HSE06 run on wurtzite AlN (space group P63mc), sulfur atom occupying a nitrogen lattice site neighboring a zirconium atom occupying an aluminum lattice site (SN–ZrAl), charge 0, spin 1, about C3v symmetry, nucleus: N with 3 Al at 1.83 to 1.87 Å and 1 Zr at 2.12 Å, 2.12 Å from the atom with the most spin, mean of 3 alike finished: integrated p spin density inside the atomic PAW sphere = 0.008 electrons
DD-r2SCAN run on monoclinic Ga2O3, vacancy on the gallium sublattice neighboring the hydrogen interstitial (V(Ga)–H(i)), Ga site in a shell of 4 O, mean radius 1.84 Å, charge states +2 and +1 with net moments of 2 μB and 1 μB respectively (remark: the same atoms are lower as another defect; the carrier changes its orbital on the way; one vibration describes it poorly; from an extrapolated curve; such barriers missed their lab check, and real ones can be far lower) finished: height of the crossing point above the initial-state minimum in the configuration coordinate diagram, electron capture at q = +2 = 0.21 eV
ωB97X-D3(BJ) run on gaseous NbI(CO)4 finished: total dipole moment = 0.41 D
LAK on r2SCAN geometries run on amorphous GaZnO_x (Ga/Zn = 1/5), Zn atom (bonded to 3 O and 1 H; to 4 O without the defect; 1.81 Å from the defect) at an O vacancy holding two H (charge 0; as two H on metals; the missing O was bonded to 2 Ga and 1 Zn; nearest metals Ga at 1.8 Å, Zn at 2.0 Å, Ga at 2.8 Å, Zn at 3.2 Å and Zn at 3.3 Å) (remark: such values missed their lab check; a learned potential made the glass; includes a lasting rearrangement of the glass) finished: ⁶⁷Zn NQCC (C_Q) = 22.0 MHz
r2SCAN+rVV10 run on SiHCl3 adsorbed on a free monolayer of WSe2, coverage 0.66 per nm², intact finished: adsorbate net charge from Bader analysis = -0.01 e, shift in the local vacuum level above the surface upon adsorption = -0.22 eV
HSE06 run on hexagonal GaN, manganese atom occupying a gallium lattice site neighboring a zinc atom occupying a gallium lattice site (MnGa–ZnGa), energetically preferred configuration in each charge state (remark: not checked against measurements) finished: V_rel (q = 0) = 1.1 Å3, slope of the defect formation energy versus biaxial strain in the (001) plane (tensile positive) for charge state 0 = -60 meV/%, rate of change of the formation energy with uniaxial-stress tensile strain along [100], q = 0, lowest value over orientations = -57 meV/%, strain derivative of the defect formation energy for uniaxial stress along [100] (tensile strain positive), charge state 0, maximum over defect orientations = -2 meV/%
r2SCAN on a learned potential's geometries run on one additional C atom incorporated in an amorphous Ru72B28 matrix, average over simulation cells (remark: a learned potential made the glass; too high, as those sites weren't relaxed in DFT) finished: median ΔE_site of the other sites above the global-minimum site = 1.68 eV
rev-vdW-DF2 run on H-terminated Si(110) (apart from the reaction site), band of the Si-Cl stretch of Cl bonded to Si (mixed with the motion of the slab's own bonds; one mode per cell) at the reacting site after the step GaCl3(g) → GaCl2* + Cl* (at two bonded surface atoms (bare Si and bare Si)), lateral cell size 1.3 nm² (remark: the product may have lower forms) finished: mean bond length ⟨r⟩ of the stretching bonds = 2.109 angstrom